Simulation summary

Compound; Symmetry; Method; Maximum local moment m_max [μB]; J_s [T]; Magnitude of the spin polarisation P at the Fermi energy [%]; Energy change from FM to the most stable non-FM ordering [meV per magnetic atom]
K2Ti3Se6; P-31m; DFT-PBE; 0.55; 0.08; 73; 0.4